Simulation summary

compound & space group & system & method & remark & result \\
\hline
the gas-phase dissociation MoO2(NH2)(iPr-amd)⁻ → MoO2(NH2) + iPr-amd⁻ & - & iPr-amd: N,N'-diisopropylacetamidinato & ωB97M-V//ωB97X-D3(BJ) & not checked against measurements & ΔE$_{diss}$(0 K) 2.93 eV \\
one Se atom on free-standing graphene with a divacancy & - & - & RPBE-D3(0) on r²SCAN+rVV10 geometries & r2SCAN+rVV10 missed the one such barrier measured; bonds of the sheet break open; only between two bound sites, not for getting free; partly strain, at r2SCAN+rVV10's lattice constant & E$_{a}$ for sheet penetration from the landing site 0.27 eV \\
a-InGaZnO (In:Ga:Zn = 3:2:1) & - & In atom (bonded to 6 O at 2.04 to 2.35 Å) (the higher in coupling of 2 such), quenched, defect-free, sample ID 5 & r2SCAN & such values missed their lab check, which had only other elements; a learned potential made the glass & ¹¹⁵In NQCC (C_Q) 281 MHz; η (EFG) 0.88 \\
reactant complex of the gas-phase abstraction Rh(acac)3 + CH3 → Rh(CH3C(O)CHC(CH2)O)(acac)2 + CH4 & - & doublet; acac: acetylacetonate & PW6B95-D3(BJ)//ωB97X-D3(BJ) & not checked against measurements & H$_{rel}$ (298 K, separated reactants as zero) -8.0 kJ mol⁻¹ \\
a-InGaZnO (In:Ga:Zn = 5:1:6) & - & Ga atom (bonded to 4 O; 2.94 Å from the defect) at interstitial H (charge +1; as a hydroxyl; nearest metals In at 2.6 Å, In at 2.7 Å, In at 2.7 Å, Zn at 2.9 Å and Ga at 2.9 Å) & r2SCAN & not checked against measurements; a learned potential made the glass; includes a lasting rearrangement of the glass; without the cell's charged background, about 0.2 eV higher per unit of positive charge; with the core hole its sign may differ & initial-state chemical shift of the Ga 1s binding energy from its mean in the defect-free film 0.41 eV; Ga 1s binding energy shift in the initial-state approximation, relative to the same atom without the defect 0.15 eV \\
tetragonal magnesium zinc selenide MgZnSe$_{2}$ & P-4m2, no. 115 & Li substitutional on Mg, chemically ordered alloy & HSE06 & the host's gap may be too narrow; not checked against measurements & trap level E$_{t}$ − E$_{v}$ (+/-) 0.45 eV; trap depth E$_{c}$ − E$_{t}$ (+/-) 2.49 eV \\
amorphous indium gallium oxide with an atomic In:Ga ratio of 1:2 & - & In atom (bonded to 5 O at 2.05 to 2.25 Å), quenched, defect-free, sample ID 4 & HSE06 on r²SCAN geometries & such values missed their lab check, which had only other elements; a learned potential made the glass & ¹¹⁵In NQCC (C_Q) -165 MHz \\
amorphous In-Ga oxide (In:Ga = 1:1) & - & O atom (bonded to 3 In; 3.09 Å from the defect) at interstitial H (charge -1; as a hydroxyl; nearest metals Ga at 2.4 Å, Ga at 2.6 Å, Ga at 2.6 Å, In at 2.7 Å and In at 3.4 Å) & r2SCAN & such values missed their lab check; a learned potential made the glass; metals trap two of the electrons, and in HSE06 such forms are almost never as stable as charge +1 & ¹⁷O quadrupole coupling C_Q (eQV_zz/h) 4.16 MHz; η (EFG) 0.64 \\
(01-12) face of α-AlF$_{3}$ after addition of one AlF$_{3}$ formula unit & - & added Al atom (originally bonded to 5 F) carrying 1 CH3COO (the surface has 1 F fewer), 1.92 nm² surface cell & r²SCAN+rVV10 & a state may be metastable & Bader partial charge on the aluminum atom 2.63 e; total Bader charge on the ligands -0.83 e; Al atom outward displacement 0.50 angstrom; shortest Al–surface bond length 1.73 angstrom; remaining back-bond count of the Al atom to the surface 2 \\
amorphous Al$_{2}$O$_{3}$ on an amorphous SiO$_{2}$ substrate & - & O atom (bonded to 1 Si at 1.70 Å and 2 Al at 1.78 to 1.86 Å; 4.0 Å from the defect's centre; 0.6 Å into the amorphous Al2O3 from the interface) at an O vacancy with added 2 H (charge +4; 2.4 Å into the amorphous Al2O3 from the interface) in a stack & HSE06 & one small model of the interface; includes a wider rearrangement of the stack; an unsure alignment; atoms move off their sites; the passivant doesn't stay bonded at the defect & O IAO charge (ground state) -0.89 e \\
α-Al2O3 & R-3c & C on O's site next to Ga on Al's site, charge +3, spin 1/2, about C1 symmetry, nucleus: O with 4 Al at 1.85 to 2.01 Å, 2.49 Å from the atom with the most spin & HSE06 & - & principal component of A(¹⁷O) with the smallest absolute value -10.3 MHz; ¹⁷O A-tensor eigenvalue of intermediate magnitude -10.7 MHz; ¹⁷O principal hyperfine coupling constant (largest in magnitude) -32.3 MHz; core-polarization contribution to the ¹⁷O isotropic hyperfine coupling constant 5.52 MHz \\
a 4-atom Ag cluster on monolayer MoSe2 & - & lowest form found, unreacted with the surface & rev-vdW-DF2 & the same calculation in r2SCAN+rVV10 missed its lab check; the program warned about an electronic state & energy required to detach a single atom from the cluster onto the bare surface as an isolated adatom 1.26 eV \\
the reaction NH2NH* → NH2N* + H* on Ir(100) & - & - & optB88-vdW//rev-vdW-DF2 & not checked against measurements & ΔE$_{rxn}$ (species adsorbed separately) -0.09 eV \\
interstitial oxygen in amorphous indium zinc oxide (In:Zn = 1:5) & - & site adopting a peroxide structure at charge 0, where one O sits 2.16 and 2.21 Å from two In and the other 1.97 and 2.00 Å from two Zn & HSE06 (relaxed in HSE06) & a learned potential made the glass; not checked against measurements, and a related check on crystals missed; the RPA puts such levels lower in energy; one site in one model; includes a lasting rearrangement of the glass & trap depth E$_{c}$ − E$_{t}$ (0/2-) 0.93 eV \\
a-InGaZnO (In:Ga:Zn = 1:1:2) & - & O atom (of a hydroxyl; neighbours Ga at 1.87 Å (which has 4 O), In at 2.16 Å (5 O); H at 1.006 Å; 1.01 Å from the defect) at interstitial H (charge +1; as a hydroxyl; nearest metals Ga at 2.5 Å, Zn at 2.6 Å, Ga at 2.7 Å, In at 2.7 Å and In at 2.8 Å) & LAK ΔSCF on r²SCAN geometries & a learned potential made the glass; includes a lasting rearrangement of the glass; without the cell's charged background, about 0.2 eV higher per unit of positive charge & O 1s XPS binding energy shift vs. the mean over O atoms in the defect-free film 1.39 eV \\
H-saturated 4H-SiC(000-1) (one H on each topmost C) after 6.1 HCl/nm² of adsorption & - & removal of one surface atom as SiCl3(g), 0.98 nm² surface cell & RPBE//r²SCAN+rVV10 & not checked against measurements; a rebuilt layer, which a real surface needn't reach; an upper bound; on the hexagonally stacked one of this polytype's two terraces & lowest removal energy found among the sites, with any ligands supplied by the surface 1.32 eV \\
wurtzite zinc(II) oxide & - & defect pair of an Ag substitutional on Zn and a Zn monovacancy, minimum-energy configuration at every charge state & HSE06 & not checked against measurements & defect level E(0/-1) − E$_{v}$, hydrostatic strain with ΔV/V₀ = -1.5% 0.696 eV; defect level E(0/-1) − E$_{v}$, hydrostatic strain with ΔV/V₀ = +1.5% 0.743 eV; ε(0/-1) − E$_{VBM}$ at -2% biaxial (001) strain 0.667 eV; ε(0/-1) − E$_{VBM}$ at +2% biaxial (001) strain 0.756 eV; defect level E(0/-1) − E$_{v}$ in the most stable orientation, uniaxially stressed along [100] to -1% strain 0.695 eV; defect level E(0/-1) − E$_{v}$ in the most stable orientation, uniaxially stressed along [100] to +1% strain 0.708 eV \\
the aqueous cleavage of the Al-N bond of Al(OH)2(H2O)-NH2 (a cluster model of AlN) by acid hydrolysis with H3O⁺ & - & 3 further explicit waters, etchant at 1 mol/L, hydrolysis & PBE0-D3(BJ)/SMD//B3LYP-D4 & this method missed its lab check; the metal has fewer neighbors than in many solids, so may react far more easily than its film; the metal may hold too few waters; ωB97M-V's barriers on metals are below measured ones & ΔG‡(25 °C, largest rise from reactants or any earlier minimum) 37.1 kJ mol⁻¹; common logarithm of the transition-state theory (TST) rate per bond per second in 1 molar etchant at 25 °C 6.3 \\
interstitial H defect in the near-interface region of an amorphous Al$_{2}$O$_{3}$/bixbyite In$_{2}$O$_{3}$(001) stack & - & 2.1 Å from interface 1 on the bixbyite In$_{2}$O$_{3}$ side, q = +1: bonded to 1 O, q = -1: bonded to 1 In & HSE06 & one site in one model; this method missed its lab check & isotropic 1H hyperfine splitting constant of the atom bearing the most spin density, in the 0 charge state 1195.7 MHz \\
second transition state in the aqueous cleavage of the B-O bond of B(OH)2-OSi(OH)3 (a cluster model of borosilicate glass) by HF & - & 4 further explicit waters, etchant at 1 mol/L, associative path; at this point: H transfer & ωB97M-V/SMD//B3LYP-D4 & - & B-O Wiberg bond order (bond to the leaving group) 0.61; q$_{IAO}$(central B) 0.95 e; leaving O atom charge (IAO) -0.84 e \\
diffusion of the pair of substitutional Sb and a vacancy on Si sites along the (114)[1-10] symmetric tilt grain boundary in C11b MoSi2 & - & - & RPBE & not checked against measurements & defect formation energy at the boundary minus that of the same defect in bulk MoSi$_{2}$ -3.09 eV \\
cubic tungsten & Im-3m, no. 229 & Mg randomly substituted for W, defect-to-lattice-site ratio 3.0:100, frozen ions, orientationally averaged & r²SCAN + Kubo-Greenwood on PBEsol geometries & the extrapolation to zero broadening is over 20% unsure; spin-orbit coupling, which is left out, would probably raise it & residual resistivity ρ$_{0}$ 22.9 micro-ohm cm; specific residual resistivity of the defects ρ$_{0}$/c 7.6 μΩ cm per % of sites \\
HfO2/SiO2 on Si(001) & - & interstitial O (charge 0; 1.1 Å into the amorphous SiO2 from the Si/SiO2 interface at the channel's upper face; nearest its centre are O at 0.0 Å, Si at 1.6 Å and Si at 1.6 Å) in a stack & PBEsol on HSE06 geometries & atoms' shifts narrowly missed their lab check; one small model of the interface; atoms move off their sites & defect-induced Si 2p core-level binding-energy shift without final-state effects, for an individual atom 3.2 Å from the defect centre -0.06 eV; defect-induced O 1s core-level binding-energy shift without final-state effects, for an individual atom 3.7 Å from the defect centre -0.03 eV; change in Si 2p binding energy on introducing the defect (initial-state model, single atom, lower in value of 2 kinds of site 3.8 Å from the defect centre) -0.10 eV; change in Si 2p binding energy on introducing the defect (initial-state model, single atom, higher in value of 2 kinds of site 3.8 Å from the defect centre) -0.03 eV; defect-induced Si 2p core-level binding-energy shift without final-state effects, for an individual atom 3.9 Å from the defect centre -0.06 eV; defect-induced O 1s core-level binding-energy shift without final-state effects, for an individual atom 4.0 Å from the defect centre 0.01 eV \\
gaseous GeCl2(NMe2)2 & - & name: dichlorobis(dimethylamino)germane & binary-encounter-Bethe (BEB) theory on G0W0 levels//ωB97X-D3(BJ) & not checked against measurements & total electron impact ionisation cross-section at 70 eV 26.8 Å²; total electron impact ionisation cross-section at 100 eV 25.8 Å²; total electron impact ionisation cross-section at 200 eV 20.2 Å²; total electron impact ionisation cross-section at 500 eV 11.7 Å²; total electron impact ionisation cross-section at 1000 eV 7.04 Å² \\
Cu & Fm-3m & Os on Cu's site & r2SCAN & - & q$_{Bader}$(Os) -0.41 e; Os site moment, m(Os) 0 μ_B; Ω$_{rel}$ 3.8 Å^3; shortest Os-Cu interatomic distance 2.56 angstrom \\
wurtzite AlN & P63mc & Si on Al's site next to Ti on Al's site, charge +1, spin 1/2, about C1 symmetry, nucleus: Ti with 4 N at 1.95 to 2.06 Å, part of the defect and with the most spin & DD-PBE0 on HSE06 geometries & - & local spin population from Voronoi analysis 0.871 electrons \\
amorphous In-Ga-Zn oxide (In:Ga:Zn = 4:1:1) & - & In atom (bonded to 5 O at 2.06 to 2.33 Å), defect-free, quenched sample 7 & HSE06 on r²SCAN geometries & such values missed their lab check, which had only other elements; a learned potential made the glass & ¹¹⁵In NQCC (C_Q) -209 MHz \\
homogeneous gas-phase protolytic reaction between In(CH$_{3}$O)$_{2}$F and CH$_{3}$OH producing In(CH$_{3}$O)$_{3}$ and HF & - & - & PW6B95-D3(BJ)//ωB97X-D3(BJ) & - & reaction enthalpy ΔH$_{r}$ (298 K) 38.6 kJ mol⁻¹ \\
tetragonal tantalum metal & P4$_{2}$/mnm, no. 136 & H in an interstitial position, most stable position, H coordination: 4 Ta & r2SCAN & - & q$_{Bader}$(H) -0.71 e; H Bader volume 4.7 Å^3 \\
GaAlSb2 & P-4m2 & Sn on Al's site, an ordered alloy & DD-RSH-CAM & this method missed its lab check & maximum stable charge state 1 e; lowest thermodynamically stable charge state 0.00 e \\
tetragonal ruthenium oxide & P4$_{2}$/mnm, no. 136 & F in an interstitial position, secondary low-lying site, F bonded to 2 Ru and 4 O, O sublattice distorted off its ideal sites, 1.19 Å from the nearest unrelaxed O site & RPBE on rescaled r²SCAN geometries & not checked against measurements; run without spin, though r2SCAN would give the crystal moments & E − E$_{ref}$ (no ZPE, ref. = most stable site in r2SCAN, with F adjacent to 3 Ru + 4 O and host O moved off-lattice) -0.04 eV \\
a-InGaZnO (In:Ga:Zn = 10:1:1) & - & O atom (bonded to 2 In and 2 Zn; 3.86 Å from the defect) at interstitial H (charge -1; as H on metal; nearest metals Zn at 1.8 Å, In at 1.9 Å, In at 2.9 Å, In at 3.3 Å and In at 3.4 Å) & r2SCAN & not checked against measurements; a learned potential made the glass; the structure isn't a minimum in HSE06; usually not the lowest form at this charge; without the cell's charged background, about 0.2 eV higher per unit of positive charge; with the core hole its sign may differ & initial-state chemical shift of the O 1s binding energy from its mean in the defect-free film -0.40 eV; O 1s binding energy shift in the initial-state approximation, relative to the same atom without the defect -0.13 eV \\